Computed values

According to DFT-r2SCAN, monoclinic Al2Au8Ge (C2/m) has a density of states at the Fermi energy including spin-orbit interaction of 0.25 per eV per atom.

At the r2SCAN+rVV10 level, Bi3AsTe2 (C2/c) shows a density of states at the Fermi energy including spin-orbit interaction of 0.37 per eV per atom.

According to DFT-r2SCAN, tetragonal FeGaPt2 (P4/mmm) has a density of states at the Fermi energy including spin-orbit interaction of 0.54 per eV per atom.

At the r2SCAN+rVV10 level, orthorhombic As4BiSn3 (Cmmm) shows a density of states at the Fermi energy including spin-orbit interaction of 0.41 per eV per atom.

At the DFT-r2SCAN level, rhombohedral AuBBa2Pd6 (R-3m) shows a density of states at the Fermi energy including spin-orbit interaction of 0.21 per eV per atom.

At the r2SCAN+rVV10 level, orthorhombic AgGaPoSe (I2_12_12_1) shows a density of states at the Fermi energy including spin-orbit interaction of 0.007 per eV per atom.

At the DFT-r2SCAN level, Hf6Co2Pt (Immm) shows a density of states at the Fermi energy including spin-orbit interaction of 0.61 per eV per atom and an E_coh with spin-orbit coupling of 6.04 eV atom⁻¹.

According to r2SCAN+rVV10, triclinic As2BrCl2Hg6 (P-1) has a density of states at the Fermi energy including spin-orbit interaction of 0.07 per eV per atom.

According to DFT-r2SCAN, CsCl-type AuHo has a density of states at the Fermi energy including spin-orbit interaction of 0.46 per eV per atom.

At the DFT-r2SCAN level, triclinic Au9InSn2 (P-1) shows a density of states at the Fermi energy including spin-orbit interaction of 0.30 per eV per atom.

According to DFT-r2SCAN, tetragonal Ga2HfZr2 (P4/mbm) has a density of states at the Fermi energy including spin-orbit interaction of 0.85 per eV per atom.

According to DFT-r2SCAN, WIr7 (Fm-3m) has a density of states at the Fermi energy including spin-orbit interaction of 0.62 per eV per atom and an E_coh with spin-orbit coupling of 6.68 eV atom⁻¹.

At the DFT-r2SCAN level, orthorhombic BiCu5Pd6 (Cmmm) shows a density of states at the Fermi energy including spin-orbit interaction of 0.31 per eV per atom.

According to DFT-r2SCAN, orthorhombic InIrRuY2 (Imm2) has a density of states at the Fermi energy including spin-orbit interaction of 0.49 per eV per atom.

At the DFT-r2SCAN level, rhombohedral CdHg4Sc3 (R-3m) shows a density of states at the Fermi energy including spin-orbit interaction of 0.53 per eV per atom.

According to r2SCAN+U, monoclinic Ag2Ni2O6Pt (C2/m) has a density of states at the Fermi energy including spin-orbit interaction of 0.33 per eV per atom.